DFT results

Crystal  Space group  Functional  Calculated energy band gap [eV]
monoclinic CsAu$_{2}$F$_{7}$  C2/c  r²SCAN  2.4
orthorhombic Sr$_{2}$CoRh$_{2}$  Immm  r²SCAN  0.0